amorphous SiO2 slab bearing 4.1 OH per square nanometer of surface, band of the O-H stretch of hydrogen-bonded OH bonded to Si (the 2nd highest in wavenumber of 3 such; one mode per cell) at the reacting site before the step O-H* + (O)2Hf(NEtMe)2* → (O)3Hf(NEtMe)* + HNEtMe (earlier: Hf(NEtMe)4 binds at O-H and loses NEtMe as HNEtMe, then the grafted group loses NEtMe as HNEtMe to another O-H), lateral cell size 1.5 nm² / r²SCAN+rVV10 (remark: such values missed their lab check in r2SCAN+rVV10; one small patch, and a learned potential made the glass; rough for a hydrogen-bonded group) / 0→1 transition wavenumber (Morse oscillator estimate) 3384 cm^-1